Computed values

Task: estimate the DFT-r2SCAN result for Ta2Si (space group I4/mcm).
Answer: formation energy -0.61 eV per atom
Measurements on Ta2Si (I4/mcm) find a formation enthalpy of -127 kJ/mol (298 K).

Q: What does DFT-r2SCAN give for tetragonal Ba2TeF2 (space group I4/mmm, No. 139)?
A: The formation energy is -3.36 eV per atom.

Task: estimate the r²SCAN+rVV10 result for Er3ScS6 (space group P21/m).
Answer: formation energy -2.37 eV per atom

Task: estimate the r²SCAN+rVV10 result for monoclinic Sc4Te4Se (space group C2/m, No. 12).
Answer: formation energy -1.52 eV per atom

Q: What does DFT-r2SCAN give for Sr2EuCu3O7 (space group Pmmm)?
A: The formation energy is -1.95 eV per atom.

Task: estimate the DFT-r2SCAN result for hexagonal FeGe (space group P6/mmm, No. 191).
Answer: formation energy 0.01 eV per atom

Q: What does DFT-r2SCAN give for monoclinic Cd2ZrO4 (space group C2/m, No. 12)?
A: The formation energy is -2.22 eV per atom.

Q: What does DFT-r2SCAN give for orthorhombic KCuZrSe3 (space group Cmcm, No. 63)?
A: The formation energy is -1.33 eV per atom.

Q: What does DFT-r2SCAN give for rhombohedral Cs2Zr(BO3)2 (space group R-3m, No. 166)?
A: The formation energy is -2.79 eV per atom.

Q: What does r²SCAN+rVV10 give for hexagonal Mg4TeSe2S (space group P63/mmc, No. 194)?
A: The formation energy is -1.37 eV per atom.

Task: estimate the r²SCAN+D4 result for monoclinic TaTe2 (space group C2/m, No. 12).
Answer: formation energy -0.43 eV per atom

Task: estimate the DFT-r2SCAN result for TiP-type ZrAs.
Answer: formation energy -1.33 eV per atom

Q: What does DFT-r2SCAN give for MgPtO3 (space group R3c)?
A: The formation energy is -1.57 eV per atom.

Task: estimate the vdW-DF-cx result for TaGa3 (space group I4/mmm).
Answer: formation energy -0.21 eV per atom

Task: estimate the DFT-HSE06 result for RbCuHfTe3 (space group Pnma).
Answer: formation energy -0.93 eV per atom

Task: estimate the DFT-r2SCAN result for CaCu5-type ThFe5.
Answer: formation energy 0.02 eV per atom

Task: estimate the DFT-r2SCAN result for monoclinic Ba2GeP2 (space group P21/c, No. 14).
Answer: formation energy -1.05 eV per atom

Q: What does DFT-r2SCAN give for spinel Mg2GeO4?
A: The formation energy is -2.58 eV per atom.

Task: estimate the DFT-r2SCAN result for tetragonal ZrTaC2 (space group I41/amd, No. 141).
Answer: formation energy -0.87 eV per atom

Task: estimate the r²SCAN+rVV10 result for monoclinic Ta2CoSi2 (space group C2/m, No. 12).
Answer: formation energy -0.61 eV per atom

Task: estimate the DFT-HSE06 result for tetragonal RhNbO4 (space group I41md, No. 109).
Answer: formation energy -1.99 eV per atom

Q: What does DFT-r2SCAN give for cubic Sc2CoZn (space group Fm-3m, No. 225)?
A: The formation energy is -0.33 eV per atom.

Task: estimate the DFT-r2SCAN result for orthorhombic Li4Nb2O5 (space group Cmmm, No. 65).
Answer: formation energy -2.20 eV per atom

Task: estimate the optB86b-vdW result for trigonal Sb2Se (space group P-3m1, No. 164).
Answer: formation energy -0.14 eV per atom